Computed values

Q: What does r²SCAN+rVV10 give for the etch step H(g) → H (on its neighbour Si), with the surface's Si-Si parted (the first reaction of H• near the Ge-Si back bond of (*Si)2(*SiH)GeH; Ge in place of the reacting Si atom) on Si(100)-(2×1):H with one H on each dimer atom (lateral cell area of 1.18 nm²) (remark: not checked against measurements)?
A: The reaction energy from the separated reactants to the product is -1.03 eV.

Task: estimate the RPBE//rev-vdW-DF2 result for the reaction SiCl2N(C(CH3)(NCH3))(CH3)* → SiClN(C(CH3)(NCH3))(CH3)* + Cl* on Sc/Si-terminated ScSi(010) (axes c < a < b) (remark: not checked against measurements; the program warned about an electronic state).
Answer: ΔE<sub>r</sub> (each adsorbed species calculated separately) -1.00 eV

Task: estimate the RPBE//rev-vdW-DF2 result for the reaction Mo(N(CH3)2)(NH)* → Mo(HN(CH3)2)N* on Mo/N-terminated β-Mo2N(001) (remark: this method puts whole depositions too far uphill; the program warned about an electronic state).
Answer: ΔE<sub>r</sub> (each adsorbed species calculated separately) 0.40 eV

Task: estimate the RPBE//rev-vdW-DF2 result for NiI(ads) → Ni(ads) + I(ads) on mixed Al/Ni-terminated NiAl(110) (remark: this method puts whole depositions too far uphill).
Answer: ΔE<sub>r</sub> (each adsorbed species calculated separately) 0.25 eV

Q: What does rev-vdW-DF2 on r²SCAN+rVV10 geometries give for the reaction Si-O + H2 → Si-H + H-O of one molecule with one Si-O bond in HfSiO<sub>4</sub> glass (single typical site: bond length 1.61 Å, Si under attack with 4 O neighbors, departing O with 2 Si neighbors and a bond angle of 136°) (remark: the same calculation in r2SCAN+rVV10 missed its lab check on reaction energies; a learned potential made the glass; other bonds change too; the search is unsure in glasses with a metal; the attacked bond doesn't fully break)?
A: The ΔE<sub>rxn</sub> (vs. free molecule + empty glass, negative = favourable) is 1.67 eV.

Q: What does r²SCAN+rVV10//rev-vdW-DF2 give for the reaction MoCp2Cl2* + SiH3* → MoCp2Cl* + SiH3Cl* on Mo(110) (remark: this method puts whole depositions too far uphill)?
A: The ΔE<sub>r</sub> (each adsorbed species calculated separately) is -2.43 eV.

Q: What does r²SCAN+rVV10//rev-vdW-DF2 give for SiH<sub>3</sub>SiHSiH<sub>3</sub>(ads) → SiH<sub>3</sub>SiH(ads) + SiH<sub>3</sub>(ads) on NiSi<sub>2</sub>(111) with Si termination (remark: not checked against measurements)?
A: The ΔE<sub>r</sub> (each adsorbed species calculated separately) is -0.39 eV.

Q: What does rev-vdW-DF2 give for SiH<sub>2</sub>OC(CH<sub>3</sub>)(CHC(CH<sub>3</sub>)(O))_ad → SiHOC(CH<sub>3</sub>)(CHC(CH<sub>3</sub>)(O))_ad + H_ad on RuSi(110) (CsCl prototype, Ru/Si termination) (remark: not checked against measurements)?
A: The ΔE<sub>r</sub> (each adsorbed species calculated separately) is 0.16 eV.

Q: What does optB88-vdW//rev-vdW-DF2 give for the surface reaction CH<sub>3</sub>N(CH<sub>2</sub>)CHC(CH<sub>2</sub>)O* + O* ⟶ CH<sub>2</sub>N(CH<sub>2</sub>)CHC(CH<sub>2</sub>)O* + OH* on the Cu(111) slab (remark: not checked against measurements)?
A: The ΔE<sub>r</sub> (each adsorbed species calculated separately) is 0.06 eV.

Q: What does optB88-vdW//rev-vdW-DF2 give for breakdown of Rh(CO)<sub>3</sub> already adsorbed on rhodium (111) into Rh(CO)<sub>2</sub>* and CO* (remark: this method puts whole depositions too far uphill)?
A: The ΔE<sub>r</sub> (each adsorbed species calculated separately) is -0.15 eV.

Q: What does RPBE//rev-vdW-DF2 give for the reaction Al(C2H5)2(dmap)* → Al(C2H5)(dmap)* + C2H5* on Al-terminated θ-CuAl2(001) (dmap: 1-dimethylamino-2-propoxide) (remark: this method puts whole depositions too far uphill)?
A: The ΔE<sub>r</sub> (each adsorbed species calculated separately) is -0.53 eV.

Task: estimate the r²SCAN+rVV10//rev-vdW-DF2 result for the elementary step SiH<sub>2</sub>SiH<sub>2</sub>_ad → 2 SiH<sub>2</sub>_ad on Si-terminated Mo<sub>5</sub>Si<sub>3</sub>(110) (remark: not checked against measurements).
Answer: ΔE<sub>r</sub> (each adsorbed species calculated separately) -0.02 eV

Q: What does r²SCAN+rVV10//rev-vdW-DF2 give for the surface reaction C<sub>2</sub>H<sub>2</sub>* + O* ⟶ CHC* + OH* on the Ni(111) slab (remark: not checked against measurements)?
A: The ΔE<sub>r</sub> (each adsorbed species calculated separately) is 0.32 eV.

Task: estimate the ωB97M-V//r²SCAN+rVV10 result for the reaction C2H5* → H* + C2H4(g) (β-hydride elimination; the group's β H atom goes to the Ge atom that bore the alkyl) at the two atoms of one dimer (Ge-C2H5 and Ge-H) on otherwise hydrogen-terminated Si(001) 2x1 surface whose outermost substrate layer is Ge (2.36 nm² slab cell) (remark: not checked against measurements).
Answer: net reaction energy to the desorbed, separated products 1.50 eV

Task: estimate the r²SCAN+rVV10//rev-vdW-DF2 result for splitting of chemisorbed SiF<sub>3</sub> into adsorbed SiF<sub>2</sub> and a fluorine adatom on Si-terminated MoSi<sub>2</sub>(112) with the tetragonal structure (remark: not checked against measurements).
Answer: ΔE<sub>r</sub> (each adsorbed species calculated separately) -0.03 eV

Q: What does optB88-vdW//rev-vdW-DF2 give for CH<sub>3</sub>CHCHC(ads) → CH<sub>2</sub>CHCHC(ads) + H(ads) on the Ir(111) surface (remark: not checked against measurements)?
A: The ΔE<sub>r</sub> (each adsorbed species calculated separately) is -0.13 eV.

Q: What does r²SCAN+rVV10//rev-vdW-DF2 give for the reaction COH* → OH* + C* on N-terminated ε-TaN(10-11) (remark: not checked against measurements)?
A: The ΔE<sub>r</sub> (each adsorbed species calculated separately) is -1.46 eV.

Task: estimate the r²SCAN+rVV10//rev-vdW-DF2 result for the reaction Ti(N(CH3)2)4* → Ti(CH3NCH2)(N(CH3)2)3* + H* on Si-terminated TiSi(210) (axes b < c < a) (remark: this method puts whole depositions too far uphill).
Answer: ΔE<sub>r</sub> (each adsorbed species calculated separately) 0.04 eV

Task: estimate the RPBE//r²SCAN+rVV10 result for the reaction H* + H* → H2(g) (recombinative desorption) at neighbouring atoms of two dimers in one row (Ge-H and Ge-H) on H-covered Ge(001)-2×1 with one C atom in place of the first atom's dimer partner (2.56 nm² slab cell) (remark: not checked against measurements).
Answer: net reaction energy to the desorbed, separated products 1.02 eV, E<sub>rxn</sub>, adsorbed final state, no desorption 1.05 eV and energy needed to release the adsorbed product into the gas phase -0.03 eV

Q: What does r²SCAN on r²SCAN+rVV10 geometries give for the reaction Si-C + HCl → Si-Cl + H-C of one molecule with one Si-C bond in Si<sub>32</sub>C<sub>16</sub>O<sub>48</sub>H<sub>32</sub> supercell representing OSG (SiCOH) with one CH<sub>2</sub> bridge per three oxygen bridges (one bond chosen as representative, 1.84 Å long, coordination 3 O + 1 C at the attacked Si and 2 H + 2 Si at the leaving C, angles to the bond at that C 105°, 106°, 132°) (remark: the same calculation in r2SCAN+rVV10 missed its lab check on reaction energies; the glass is a bond-switching model)?
A: The ΔE<sub>rxn</sub> (vs. free molecule + empty glass, negative = favourable) is 0.75 eV.

Q: What does rev-vdW-DF2 give for loss of the cyclic C(CHCH<sub>3</sub>)CHCHCHCH ligand from adsorbed Ru(cyclo-C(CHCH<sub>3</sub>)CHCHCHCH) to the Ru(10-11) surface, leaving Ru* (remark: this method puts whole depositions too far uphill)?
A: The ΔE<sub>r</sub> (each adsorbed species calculated separately) is -0.27 eV.

Q: What does rev-vdW-DF2 give for the bimolecular surface step from Al(N(CH<sub>3</sub>)<sub>2</sub>)3* + TiF<sub>4</sub>* to Al(N(CH<sub>3</sub>)<sub>2</sub>)3F* + TiF<sub>3</sub>* on Al<sub>3</sub>Ti(110) terminated by Al atoms (remark: this method puts whole depositions too far uphill)?
A: The ΔE<sub>r</sub> (each adsorbed species calculated separately) is 0.83 eV.

Q: What does optB88-vdW//rev-vdW-DF2 give for the reaction IrH(PF3)* → Ir(PF3)* + H* on Al/Ir-terminated IrAl(110) (remark: this method puts whole depositions too far uphill)?
A: The ΔE<sub>r</sub> (each adsorbed species calculated separately) is 0.19 eV.

Q: What does rev-vdW-DF2//r²SCAN+rVV10 give for the reaction Cl* + H* → HCl(g) (recombinative desorption) at an adatom and the nearest rest atom (Ge-Cl and Ge-H) on Ge(111)-2×2 with adatoms, otherwise clean (1.66 nm² slab cell) (remark: not checked against measurements)?
A: The net reaction energy to the desorbed, separated products is 1.14 eV, the E<sub>rxn</sub>, adsorbed final state, no desorption is 0.88 eV and the energy needed to release the adsorbed product into the gas phase is 0.26 eV.

Task: estimate the rev-vdW-DF2 result for CH<sub>3</sub>C(CH<sub>2</sub>)N(ads) → CH<sub>3</sub>C(CH)N(ads) + H(ads) on Al-terminated Al<sub>3</sub>Ta(110) (remark: not checked against measurements).
Answer: ΔE<sub>r</sub> (each adsorbed species calculated separately) 0.36 eV

Task: estimate the rev-vdW-DF2 result for the reaction Co(tmeda)Cl2* + SiI3* → Co(tmeda)Cl* + SiClI3* on Co/Si-terminated CoSi(100) (tmeda: tetramethylethylenediamine) (remark: this method puts whole depositions too far uphill; an adsorbate has partly split).
Answer: ΔE<sub>r</sub> (each adsorbed species calculated separately) 0.41 eV

Q: What does rev-vdW-DF2 give for the reaction Ta(CH3)Cl2* → TaCl2* + CH3* on Si-terminated TaSi2(10-12) (remark: this method puts whole depositions too far uphill; the surface itself rearranges)?
A: The ΔE<sub>r</sub> (each adsorbed species calculated separately) is -0.35 eV.

Task: estimate the optB88-vdW//rev-vdW-DF2 result for CH<sub>3</sub>NH(a) → CH<sub>3</sub>N(a) + H(a) on the Si-terminated (111) face of TiSi<sub>2</sub>, Strukturbericht C54 (remark: not checked against measurements).
Answer: ΔE<sub>r</sub> (each adsorbed species calculated separately) -0.09 eV

Task: estimate the rev-vdW-DF2 result for the W(110) surface reaction step CH<sub>3</sub>CH<sub>2</sub>OH(s) + N(CH<sub>3</sub>)<sub>2</sub>(s) → HN(CH<sub>3</sub>)<sub>2</sub>(s) + CH<sub>3</sub>CH<sub>2</sub>O(s), with (s) denoting an adsorbed surface species (remark: not checked against measurements).
Answer: ΔE<sub>r</sub> (each adsorbed species calculated separately) -0.79 eV

Task: estimate the ωB97M-V//r²SCAN+rVV10 with a CCSD(T) cluster correction result for the reaction NH2* + BuSH → SBu* + NH3 (BuSH = butanethiol) on (101)-oriented α-cristobalite SiO<sub>2</sub> capped with 4.9 NH<sub>2</sub> per nm² of surface (lateral cell area: 1.63 nm²) (remark: not checked against measurements; the slab has a lower form; the surface is metastable, as it has a lower form).
Answer: ΔE<sub>rxn</sub> (separated reactants → separated products) 0.00 eV

Q: What does RPBE//r²SCAN+rVV10 give for the reaction O-H* + Hf(NEtMe)4 → O-Hf(NEtMe)3* + HNEtMe (first ligand exchange) on α-Al<sub>2</sub>O<sub>3</sub>(0001), hydroxylated, 15.3 bridging OH groups/nm² (1.37 nm² slab cell) (remark: not checked against measurements; other bonds change too)?
A: The ΔE<sub>rxn</sub> from the separated reactants to the separated products is 0.23 eV.

Q: What does RPBE//rev-vdW-DF2 give for dissociation of adsorbed CH<sub>3</sub>CC into adsorbed CH<sub>2</sub>CC and an adsorbed H atom on Si-terminated MnP-type RhSi(011) (axes b < a < c) (remark: not checked against measurements)?
A: The ΔE<sub>r</sub> (each adsorbed species calculated separately) is 0.95 eV.